DFT results

compound & space group & system & functional & remark & result \\
\hline
NbSi2 & P6_222 & O bound to the Si vacancy, O next to 1 Si, including the vacancy's formation, O taken from O2 gas, removed Si referred to the pure element & r2SCAN & not checked against measurements & solution energy without ZPE correction 0.38 eV; dissolution energy including zero-point vibrational energy 0.40 eV \\
RhSi & Pnma & substitutional Ga on the Rh site (Ga_Rh) & optB86b-vdW on r2SCAN geometries & not checked against measurements & dissolution energy of Ga with elemental bulk Ga and Rh as reference states 2.24 eV \\
Pd2Si & P-62m & interstitial Cr & optB86b-vdW on r2SCAN geometries & not checked against measurements & solution energy of Cr relative to bulk Cr 1.60 eV \\
IrSi & Pnma & substitutional Nb on the Si site (Nb_Si), rich limits set by the pure elements or spontaneous vacancies, ignoring other compounds & optB86b-vdW on r2SCAN geometries & not checked against measurements & solution energy of Nb under Ir-rich conditions, relative to bulk Nb 0.03 eV; solution energy of Nb under Si-rich conditions, relative to bulk Nb 1.33 eV \\
excess Re atom in non-crystalline Ti42Si8N50 & - & relaxed from the largest voids, mean over sites & RPBE on r2SCAN geometries & not checked against measurements; a learned potential made the glass; the glass settled further at some sites & E_sol (ref. bulk Re) 1.17 eV \\
amorphous Al3O3N & - & one N2 molecule, at one cell's lowest site, centred 2.08 Å from the nearest atom of the undisturbed glass, closest contact N to O 2.34 Å & r2SCAN on r2SCAN+rVV10 geometries & not checked against measurements; a learned potential made the glass; for the intact gas, which may also react with the glass & dissolution energy (referenced to the free gas, negative if favorable) 2.11 eV \\
TaN & P-62m & substitutional Cu on the N site (Cu_N) & RPBE on r2SCAN geometries & not checked against measurements; may not be converged with the cell's size & defect formation energy of dissolved Cu, chemical potentials set by bulk Cu and N2 6.56 eV \\
amorphous-phase GeS2 & - & one CO2 molecule, at one cell's lowest site, centred 2.67 Å from the nearest atom of the undisturbed glass, closest contact O to Ge 2.52 Å & rev-vdW-DF2 on r2SCAN+rVV10 geometries & not checked against measurements; a learned potential made the glass & dissolution energy (referenced to the free gas, negative if favorable) -0.32 eV \\